First-principles data

| formula | symmetry | system | method | result |
|---|---|---|---|---|
| hexagonal Rh$_{9}$La$_{3}$SiB$_{5}$ | #189 | - | r2SCAN | net magnetization 0.00 μB per atom |
| hexagonal Sn$_{3}$V$_{2}$Ti$_{3}$ | #193 | (0001)-oriented surface | r2SCAN | surface energy σ 1.35 J m-2 |